DFT results

crystal; system; method; remark; E_act vs. separately adsorbed reactants [eV]
H2O* + F* → HF* + OH* on Ir(211) (12.8 F/nm² precoverage); 1.09 nm² cell; optB88-vdW//rev-vdW-DF2; "the same calculation in rev-vdW-DF2 missed its lab check on clean surfaces' barriers; the layer rearranges into a higher form than its reference, and a lower one may exist"; 0.63